First-principles data

r2SCAN meta-GGA predicts that a Ga atom (bonded to 4 O; 3.27 Å from the defect) at an O vacancy holding two H (charge 0; as two H on metals; the missing O was bonded to 1 In, 1 Ga and 1 Zn; nearest metals Ga at 1.8 Å, Zn at 2.2 Å, In at 2.3 Å, Zn at 2.8 Å and Ga at 3.6 Å) in amorphous InGaZnO4 (remark: such values missed their lab check; a learned potential made the glass; includes a lasting rearrangement of the glass) has a quadrupole coupling C_Q of ⁷¹Ga of -5.6 MHz and a field-gradient asymmetry η of 0.62.
HSE06 on r2SCAN geometries predicts that a Ga atom (bonded to 5 O; 2.31 Å from the defect) at interstitial H (charge +1; as a hydroxyl; nearest metals Ga at 2.3 Å, Ga at 2.4 Å, Ga at 2.4 Å, Ga at 2.8 Å and Ga at 3.0 Å) in a-Ga2O3 (remark: such values missed their lab check; a learned potential made the glass) has a quadrupole coupling C_Q of ⁷¹Ga of 15.9 MHz.
LAK on r2SCAN geometries gives a Ga atom (neighbours O at 1.85, 1.86, 1.87 and 1.91 Å; nearest metal Zn at 2.88 Å; 2.62 Å from the defect) at an O vacancy (charge +2; the missing O was bonded to 3 Ga; nearest metals Ga at 2.3 Å, Ga at 2.6 Å, Ga at 2.8 Å, Ga at 2.8 Å and Zn at 2.9 Å) in amorphous indium gallium zinc oxide with an atomic ratio of In:Ga:Zn = 1:3:2 (remark: such values missed their lab check; a learned potential made the glass) a quadrupole coupling C_Q of ⁷¹Ga of 26.4 MHz and a field-gradient asymmetry η of 0.27.